Computed values

When a Br atom (bonded to H, and to Si of the surface) of intact adsorbed HBr on bare β-Si₃N₄ (0001) surface (coverage 0.67 × 10¹⁴ cm⁻²) is calculated with r²SCAN+rVV10 (remark: the surface is metastable, as it has a lower form; at best metastable, as a reacted form is lower), the internuclear distance of the bromine-hydrogen bond is 1.44 Å, the Br(adsorbate)-Si(surface) bond distance is 2.49 Å and the height above the topmost non-hydrogen atom of the adsorbate-free surface is 1.6 Å.
We ran r²SCAN+rVV10 on a Br atom (bonded to H, and to Al of the surface; donating an H bond to F) of intact adsorbed HBr on a-Al₂O₃ (7.2 F/nm²) (coverage 0.90 × 10¹⁴ cm⁻²) (remark: one small patch, and a learned potential made the glass; the surface is metastable, as it has a lower form; a bond of the surface opens) and found that its internuclear distance of the bromine-hydrogen bond is 1.49 Å, its Br(adsorbate)-Al(surface) bond distance is 2.65 Å, its d(H···F) of the donated H-bond is 1.57 Å and its height above the topmost non-hydrogen atom of the adsorbate-free surface is 0.8 Å.